Q: What does DFT-r2SCAN give for CsCl-type iron rhodium?
A: The rms atomic displacement of iron per Cartesian direction at 298 K is 0.069 Å and the rms atomic displacement of rhodium per Cartesian direction at 298 K is 0.067 Å.